First-principles data

1. TaNbW2Se8 in P3m1, V substituting for W (site 2 of 2), 1 in 8: LDA (remark: doubtful: the cells may differ in a second way, such as a distortion that only some of them made, so their differences needn't come from the stated change) density of states within about 0.4 eV of the Fermi level 0.477 states/eV per atom
2. Ir3 Ru3 V2 in P$\bar{6}$m2, #187, Cu substitutional on Ir, 1 of 9 replaced: r²SCAN density of states within about 0.4 eV of the Fermi level 0.960 states/eV per atom
3. Au2 Cu1 Te4 Zr1 in Fmm2, #42: HSE computed band gap 0.00 eV
4. SrBeSbH in P3m1, (11-20) surface, 16.8 Å film: GGA-PBEsol electron affinity 3.30 eV